DFT results

1. tetragonal Mn₂CoNi intermetallic (P4/mmm): GGA-PBE magnetic moment per atom 2.21 μB per atom